With r2SCAN+rVV10, we obtain for an O atom (bonded to C and Si; one of 2 alike) of intact adsorbed Si(OMe)4 on bare Cu(111) (coverage 1.14 per nm²) a bond length O-C of 1.43 Å, a bond length O-Si of 1.62 Å and a height above the adsorbate-free surface's top heavy atom of 4.3 Å.
Calculations on an O atom (in C2H3Cl2HfO2; bonded to C and Hf; one of 2 alike) of the adsorbed product of the step O-HfCl3* + AcOH → O-HfCl2(OAc)* + HCl (earlier: HfCl4 binds at O-H and loses Cl as HCl) on α-cristobalite SiO2(101) with 4.9 single silanols per nm² (coverage 0.61 per nm²) with r2SCAN+rVV10 (remark: the product may have lower forms) yield a bond length O-C of 1.26 Å, a bond length O-Hf of 2.25 Å and a height above the adsorbate-free surface's top heavy atom of 2.6 Å.
With r2SCAN+rVV10, we obtain for an O atom (bonded to C and Si, and to Ru of the surface; one of 2 alike) of intact adsorbed (3-aminopropyl)triethoxysilane on bare (0001)-oriented ruthenium surface (surface coverage 0.63 nm⁻²) a bond length O-C of 1.46 Å, a bond length O-Si of 1.65 Å, a bond length O-Ru (to the surface) of 2.32 Å and a height above the adsorbate-free surface's top heavy atom of 2.4 Å.